According to HSE, the potassium interstitial (K$_{\mathrm{i}}$) in ferroelectric LiNbO$_{3}$ (remark: the guest may have taken a host atom's site) has a nearest-neighbor K-O distance (charge state +1) of 2.31 Å and a nearest-neighbor K-O distance (charge state 0) of 2.31 Å.
According to DD-RSH-CAM, interstitial K in tetragonal BaTiO3 (P4mm) (remark: the perfect host is probably unstable at 0 K) has a nearest-neighbor K-O distance (charge state +1) of 2.25 Å and a nearest-neighbor K-O distance (charge state 0) of 2.23 Å.
At the DD-RSH-CAM level, interstitial K in Dy2O3 (Ia-3) shows a nearest-neighbor K-O distance (charge state +1) of 2.44 Å and a nearest-neighbor K-O distance (charge state 0) of 2.41 Å.